beta-Li2BeSiO4 / DD-RSH-CAM / calculated band gap: 10.62 eV
Ta3In (#225), (110) surface / DFT (r2SCAN) / work function: 4.52 eV
ZnNi9O10 (P-1), (120) surface / r2SCAN+U / adsorption energy of H2O on a metal or metalloid ion: -0.63 eV / adsorption energy of NH3 on a metal or metalloid ion: -0.83 eV / adsorption energy of H2O on a metal or metalloid ion less that of NH3: 0.20 eV
Ra3In4O9 (R-3m) / DFT (r2SCAN) / density: 8.40 g/cm³ / energy above competing phases: 0 meV/atom / cohesive energy: 4.65 eV/atom
Ba2Ag12In7 (#174) / DFT (r2SCAN) / formation energy: -0.19 eV/atom
SnGeSe2 (#160) / r2SCAN+rVV10 / volume: 25.1 Å³/atom
La2Pd2O7 (#227) / r2SCAN+rVV10 / bulk modulus: 183 GPa
Ta2TeS3 (#11) / DFT (r2SCAN) / magnetic moment: 0.00 μB/atom
Ga7Al24AsN32 (Cm) / r2SCANh / calculated band gap: 2.57 eV
monoclinic HfO2, Mg-on-Hf substitution / the study of a defect in DD-RSH-CAM (with r2SCAN's lattice and size correction) / defect's donor level by DD-RSH-CAM, below the conduction-band bottom: 5.26 eV / defect's acceptor level by DD-RSH-CAM, above the valence-band top: 2.00 eV / defect's deepest level by DD-RSH-CAM, from the nearer band edge: 2.00 eV
Mg4Ti5TaO16 (#1) / DFT (r2SCAN) / formation energy: -3.17 eV/atom
Sm2Sn2O7 (P21/c) / hybrid DFT (HSE06) (remark: 4f levels left out) / calculated least direct gap: 3.90 eV
Rb8Li8Mg7NiO16 (#8) / DFT (r2SCAN) (remark: the magnetic order is undecided) / magnetic moment: 0.05 μB/atom
Ti6CSe2 (C2/m) / DFT (r2SCAN) / shear modulus: 73 GPa / Young's modulus: 189 GPa
Tb2TeS2 (#71), (010) surface, atoms: as cut / r2SCAN+rVV10 (remark: 4f levels left out) / semilocal ionisation energy: 4.90 eV / semilocal electron affinity: 2.82 eV
Na3Mg2F7 (I4/mmm) / hybrid DFT (HSE06) / calculated least direct gap: 8.45 eV
Ni2Mo3O8 (#186) / r2SCAN+U (remark: the magnetic order is undecided) / magnetic moment: 0.31 μB/atom
Ag2CdSnSe2S2 (#5) / DD-RSH-CAM with spin-orbit coupling / calculated band gap: 1.32 eV
Hg2ZnTeSe2 (Cmc21) / r2SCAN+rVV10 / volume: 28.5 Å³/atom
LiInTeSe (I212121) / hybrid DFT (HSE06) / calculated band gap: 2.40 eV
T2-MgAl2C2 / r2SCAN+rVV10 / calculated band gap: 2.10 eV
NaCu2NbS4 (#40) / DFT (r2SCAN) / electrons' distance to the next band at their edge: 0.41 eV / holes' least distance to the next band, among the states near their edge: 0.00 eV / hole mass in the lightest direction: 0.86 mₑ / hole mass in the heaviest direction: 8.14 mₑ / distance from the holes' edge to the other spin's: 0.00 eV / holes' distance to the next band at their edge: 0.49 eV
AgBiI4 (Imma) / DFT (r2SCAN) / bulk modulus: 12 GPa
SrYAgSe3 (#63) / DFT (r2SCAN) / volume: 25.8 Å³/atom